Crystal, Symmetry, Functional, Principal component of the electric field gradient at the chlorine nucleus [10²¹ V/m²], Chlorine quadrupole asymmetry parameter, NQR frequency ν(³⁵Cl) [MHz], ³⁵Cl nuclear quadrupole coupling constant [MHz]
AlICl6, P21, r2SCAN+D4, 37.47, 0.20, 37.25, 74.02
AlAsCl8, F-43m, r2SCAN+D4, 37.33, 0.00, 36.87, 73.75
cesium hexachlorocerate(IV), P-3m1, r2SCAN+rVV10, 3.51, 0.38, 3.55, 6.93
C2Cl6, R-3, r2SCAN, 41.08, 0.01, 40.58, 81.16
hydrogen chloride, P63/m, r2SCAN+rVV10, 29.66, 0.12, 29.37, 58.60
AgBr5Cl4, I-4, r2SCAN+rVV10, 34.58, 0.27, 34.56, 68.31
AlPBr4Cl4, P-43m, r2SCAN+D4, 32.97, 0.00, 32.57, 65.13
C2Se2Cl4, C2/m, r2SCAN+D4, 38.83, 0.02, 38.36, 76.71